Calculated properties

gaseous ZrMe3⁻, singlet, anion of: trimethylzirconium / ωB97X-D3(BJ) / zero-point vibrational energy 2.674 eV
the reaction Ru(cymene)(chd)(g) + 5 H2(g) → Ru(s) + 8 C2H4(g), chd: 1,3-cyclohexadiene, cymene: p-cymene / CCSD(T) with measured sublimation enthalpies / reaction enthalpy at 298 K 2.99 eV
CaF2(111) surface, reaction Ca(CH3)* + F* + CH4(g) → Ca(CH3)2* + HF(g) at a top Ca atom (originally bonded to 7 F), cell area 1.52 nm² / HSE06-D3(BJ)//r²SCAN+rVV10 (remark: not checked against measurements) / ΔE_rxn for the ligand-uptake step 3.07 eV
monoclinic (P21/c) HfO2 with Te on 12.5% of the cation sites, stress-free, one quasi-random Hf28Te4O64 cell / r²SCAN+rVV10 (remark: not checked against measurements) / minimum pseudocubic lattice parameter 5.142 Å / intermediate pseudocubic lattice constant 5.178 Å / longest pseudocubic axis 5.346 Å
single gas-phase pair of neutral Ag and Sn atoms, lowest-energy electronic solution found, vs. two non-interacting atoms / scalar-relativistic Hartree-Fock (remark: not checked against measurements) / interaction potential at an internuclear distance of 2.4 Å -0.055 eV
AlMe2(OiPr) adsorbed on TiN(111), with a full layer of O in the places of the next N, undissociated, 1.08 molecules/nm² / vdW-DF2 (remark: an idealized termination; a bond of the surface opens) / shortest bond from adsorbate O to surface Ti 1.98 Å
amorphous InGaZnO4 quenched at 270 K/ps, O atom (bonded to 1 In, 1 Ga and 1 Zn; 2.72 Å from the defect) at interstitial H (charge -1; as a hydroxyl; nearest metals Zn at 2.3 Å, In at 2.5 Å, In at 2.6 Å, In at 2.7 Å and In at 2.9 Å) / r2SCAN meta-GGA (remark: such values missed their lab check; a learned potential made the glass; metals trap two of the electrons, and in HSE06 such forms are almost never as stable as charge +1) / ¹⁷O QCC (C_Q) 4.13 MHz / η (EFG) 0.23
Au_Mo in free-standing monolayer 2H-MoSe2 / HSE06 hybrid DFT (remark: such values missed their lab check) / trap level Et − Ev (2+/+) -0.46 eV / trap depth Ec − Et (2+/+) 2.44 eV / (+2/+1) charge transition level relative to the vacuum level -6.18 eV / trap level Et − Ev (+/0) 0.47 eV / trap depth Ec − Et (+/0) 1.51 eV / (+1/0) charge transition level relative to the vacuum level -5.25 eV
a Ga dangling bond (backed by two As and one O) near the interface of Al2O3 on cation-terminated In0.5Ga0.5As(001), 0.5 Å into the In0.5Ga0.5As from interface 1, the upper cation-terminated (001) face of In0.5Ga0.5As against Al2O3, total charge 0, reaction: Ga• + H2O → Ga-OH + H / r2SCAN meta-GGA (remark: one path at one site in one model; the released atom ends up bonded, not free; the reactants have a lower arrangement; not checked against measurements) / EIS − E(DB⁰) − E(H2O, gas) -0.52 eV
gas-phase dissociative ionization e⁻ + HfCpCl2 → HfCl2 + Cp⁺ + 2 e⁻ / r²SCAN-D4//ωB97X-D3(BJ) (remark: not checked against measurements) / 0 K thermochemical threshold energy 12.89 eV
amorphous multicomponent oxide with In, Ga and Zn cations in a mole ratio of 3:1:2, mean spectrum of 32 random O atoms, defect-free, 1 eV broadening, energy axis calibrated against the measured ZnO peak / r²SCAN with a full core hole (remark: such values missed their lab check; a learned potential made the glass) / X-ray absorption onset E_onset at the O K edge (0.25 Mb criterion) 531.68 eV / E_centroid (O K-edge XAS, 528–548 eV) 538.44 eV / X-ray absorption peak energy Ep (O K edge, 1st of 2 peaks) 533.9 eV / absorption peak position E_peak at the O K edge (peak 2 of 2) 537.1 eV
reaction Ni(Cp)* → Ni(cyclo[CCHCHCHCH])* + H* on Ni-terminated δ-Ni2Si(100) (axes b < a < c) / rev-vdW-DF2 (remark: this method missed its lab check) / activation energy from the adsorbed reactant 0.79 eV
corundum-type gallia, Ni atom occupying a Ga lattice site / r²SCAN with HSE06 band edges (remark: less sure for a partly filled d or f shell; the host's gap may be too narrow; this method missed its lab check) / trap level Et − Ev (+/0) 1.97 eV / trap depth Ec − Et (+/0) 2.67 eV / trap level Et − Ev (0/−) 2.32 eV / trap depth Ec − Et (0/−) 2.32 eV
amorphous multicomponent oxide with In, Ga and Zn cations in a mole ratio of 2:1:2, O atom (bonded to 2 In and 1 Ga; 3.39 Å from the defect) at an O vacancy holding one H (charge -1; as H on metal; the missing O was bonded to 1 In, 1 Ga and 1 Zn; nearest metals Ga at 1.9 Å, Zn at 1.9 Å, In at 2.2 Å, In at 3.5 Å and Ga at 3.5 Å) / r2SCAN meta-GGA (remark: not checked against measurements; a learned potential made the glass; it may ionize in a larger cell; metals trap two of the electrons, and in HSE06 such forms are almost never as stable as charge +1; without the cell's charged background, about 0.2 eV higher per unit of positive charge; with the core hole its sign may differ) / ΔEB(O 1s, initial state) with respect to the pristine-film O average -0.64 eV / O 1s BE shift (initial state only, same atom, defective minus pristine) -0.19 eV
rearranged a-Si3N4 slab with NH2 and NH species, one impact of a neutral 15 eV Ar atom, incident along the normal, aimed at a point 0.1 Å from the middle of the widest gap between the top atoms, on a line that passes 1.87 Å from H 2.1 Å below the top and 0.54 Å from N 3.1 Å below the top, slab at 0 K, depths below the host's highest atom, negative above it / r²SCAN molecular dynamics (remark: the total energy wasn't well conserved; one trajectory, not a mean; a learned potential made the glass) / ΔPE at 63.9 fs 10.36 eV / ΔPE at 91.5 fs 9.06 eV / ΔPE at 172.5 fs 5.43 eV / ΔPE at 222 fs 4.28 eV / ΔPE at 272.6 fs 3.46 eV / ΔPE at 337.5 fs 2.70 eV
gas-phase reaction GaH3 + NH3 → GaH2(NH2) + H2 / transition-state theory on CCSD(T)//PBE0-D3(BJ) (remark: not checked against measurements; the barrier from the reactants' complex may be much higher) / log10 k_eff (s⁻¹) per molecule at 100 Pa co-reactant pressure and 200 °C -4.0 / log10 k_eff (s⁻¹) per molecule at 100 Pa co-reactant pressure and 300 °C -2.7 / log10 k_eff (s⁻¹) per molecule at 100 Pa co-reactant pressure and 400 °C -1.8
clean (111) surface of rhodium, C atom (in C5H5Ru; bonded to H, 2 C and Ru; one of 5 alike) of the adsorbed product of the step RuCp2 → Ru(C5H5)* + C5H5*, at a coverage of 1.01/nm² / PBEsol ΔSCF on r²SCAN+rVV10 geometries (remark: its lab check passed, but had no case like this; the product may have lower forms) / EB(C 1s) (EF = 0, calibrated to one experimental line) 284.58 eV
silicon (100)-(2×1) surface in which every dimer carries one OH group and one hydrogen atom (OH always on the same side of the row), reaction OH* + BuSH → SBu* + H2O (BuSH = butanethiol), in-plane cell area 1.18 nm², pressure of the gas 10 Pa / transition-state theory on rev-vdW-DF2//r²SCAN+rVV10 (remark: not checked against measurements) / Arrhenius desorption energy E_des of the gaseous product, T = 250 °C 0.37 eV / 250 °C desorption rate constant of the gaseous product, as log10(k/s⁻¹) 12.4
gas-phase dissociative ionization e⁻ + InMe2(NEt2) → InMe2 + NEt2⁺ (rearranged) + 2 e⁻ / B2GP-PLYP-D3(BJ)//ωB97X-D3(BJ) (remark: not checked against measurements) / 0 K thermochemical threshold energy 7.78 eV
amorphous HfO2 with 6.7 OH per nm², reaction APTES → C9H22NO3Si* + H* (by N-H scission; APTES = (3-aminopropyl)triethoxysilane), 1.19 nm² cell / optB88-vdW//r²SCAN+rVV10 (remark: r2SCAN+rVV10 missed its lab check on barriers; a higher saddle may lie on the way; an unconfirmed saddle; one patch of a glass that a learned potential made) / energy barrier with respect to the adsorbed state 1.17 eV / transition-state level, with the zero of energy at the separated reactants -0.99 eV
CuAu-type In0.5Ga0.5As, As-on-Ga antisite defect, ordered alloy, lowest-energy configuration for each charge state / DD-r²SCAN (remark: not checked against measurements) / trace of the relaxation volume tensor for q = +1, EF at the VBM 9.9 Å3 / relaxation volume in charge state +1 with the Fermi level at the conduction band minimum 25.9 Å3 / ∂E^f/∂ε_biax, (001) plane, tensile ε > 0, q = +1, EF = VBM -84 meV/% / slope of defect formation energy vs. tensile strain, uniaxial stress loading along tetragonal [100], charge +1, Fermi level at VBM -41 meV/%
rutile TiO2, (100) film clamped to the lattice of RuO2, space group Pnn2, the ideal rutile cell's axes / DFT-LDA (remark: not checked against measurements; the cell is polar, so this may be a frozen ferroelectric's response; undoped rutile TiO2 comes out much too soft) / ionic polarisation (point-charge model, formal valences) 31.2 μC cm⁻²
tetragonal (P42/nmc) HfO2 with Dy on 6.25% of the cation sites and compensating vacancies on 1.56% of the O sites, stress-free, one quasi-random Hf30Dy2O63 cell / r²SCAN+rVV10 (remark: not checked against measurements) / polycrystalline bulk modulus in the Hill approximation 203 GPa / Hill average of the shear modulus, μH 62 GPa
reaction AlH2(iPr-amd)* → AlH(iPr-amd)* + H* on Co(0001), iPr-amd: N,N'-diisopropylacetamidinate / rev-vdW-DF2 / Al-H separation at the saddle point for the dissociating bond 2.17 Å / abs(ν_imag) at the TS, rigid slab 389 cm-1 / net Bader charge on the adsorbate in the activated complex 0.52 e / zero-point energy contribution to the forward activation barrier -0.05 eV